Calculated properties

We ran MACE-MPA-0 (machine-learned potential) on monoclinic Ti₂FeS₂Se₂ [C2/m, monoclinic] and found that its volume is 17.4 Å³/atom.

We ran MACE-MPA-0 (machine-learned potential) on VMnP [P4/nmm] and found that its volume is 11.8 Å³/atom.

When Zr2CuSe4 [Fd-3m] is calculated with GFN1-xTB (tight binding), the volume is 23.3 Å³/atom.

We ran SevenNet-l3i5 (machine-learned potential) on orthorhombic palladium nickel silicide (PdNiSi₂) [Pmc2₁, orthorhombic] and found that its volume is 13.6 Å³/atom.

We ran MACE-MPA-0 (machine-learned potential) on hexagonal Th-Ni-In compound ThNiIn [P6̄2m, hexagonal] and found that its volume is 21.7 Å³/atom.

When tetragonal Cd-In compound CdIn [P4/nmm, tetragonal] is calculated with PW91, the volume is 25.2 Å³/atom.

We ran AM05 on tetragonal Li-Sc compound LiSc [P4/mmm, tetragonal] and found that its volume is 21.5 Å³/atom.

When monoclinic Zr-Pt-Zn compound Zr₄PtZn [C2/m, monoclinic] is calculated with DFT-PBEsol, the volume is 19.6 Å³/atom.